Computed values

compound	space group	system	functional	result
Rb$_2$KScH$_6$	No. 225	-	PET-MAD-S 1.6 (machine-learned potential)	lowest optical phonon frequency at Γ (imaginary shown as negative) 69.44 cm^-1
WS$_2$	-	neutral missing S atom in a sheet, supercell of 36 atoms, under tungsten-rich conditions	PET-MAD-S 1.6 (machine-learned potential)	E$_{form}$ 1.74 eV